We ran r²SCAN on Ca$_2$OTe (space group P4/nmm, No. 129) and found that its convex hull distance ΔE$_{hull}$ is 26 meV atom⁻¹, its crystal binding energy relative to isolated atoms is 4.86 eV atom⁻¹, its density is 4.05 g/cm^3 and its ΔE$_f$ with SOC is -2.541 eV atom⁻¹.